First-principles data

| formula | symmetry | case | method | remark | result |
|---|---|---|---|---|---|
| ZrTa | R-3m | - | MACE-MPA-0 (machine-learned potential) | without LO-TO splitting | highest-frequency Γ mode without LO–TO splitting 79 cm⁻¹ |
| ThHg₂ | P6₃/mmc, no. 194 | -3.6% biaxial strain in the (10-10) plane, other dimensions held | r2SCAN | - | average nearest-neighbour interatomic distance 2.920 angstrom; min. Hg–1NN distance 2.807 angstrom; maximum first-shell bond length around mercury 3.574 angstrom |